Computed values

DFT-PBEsol gives ZrNbMnFe (F-43m) a lattice constant a of 6.150 Å, a density of 8.419 g/cm³ and a mean distance to the nearest neighbour of 2.663 Å. rev-vdW-DF2 gives Mn2TiS6 (P-3m1) a lattice constant a of 3.346 Å, a lattice constant c of 16.29 Å, a density of 3.682 g/cm³ and a mean distance to the nearest neighbour of 2.356 Å. hybrid DFT (HSE06) gives chalcopyrite silver gallium telluride (at 0.5 GPa) a lattice constant a of 6.352 Å, a lattice constant c of 12.10 Å, a density of 5.889 g/cm³, a mean distance to the nearest neighbour of 2.672 Å, a shortest distance from Ag to its first shell of neighbours of 2.785 Å and a longest distance from Ag to its first shell of neighbours of 2.785 Å. As measured, AgGaTe2 (chalcopyrite, I-42d) at ambient pressure has a = 6.301, c = 11.96 Å (298 K) and a density of 6.05 g/cm³ (X-ray). r2SCAN+D3(BJ) predicts that UN2O4Br4 (P-1) has a lattice constant a of 5.610 Å, a lattice constant b of 6.894 Å, a lattice constant c of 6.930 Å, a density of 4.316 g/cm³, a mean distance to the nearest neighbour of 1.888 Å and a shortest distance from N to its first shell of neighbours of 1.102 Å.